Calculations on As3Cl2CsO4 (P1) with r2SCANh yield a volume of 25 Å³/atom.
Calculations on ErPt2Si (Pnma) with PBE yield a density of 13.94 g/cc, a decomposition energy (negative if stable) of -52 meV per atom and a D(E_F) of 0.38 per eV per atom.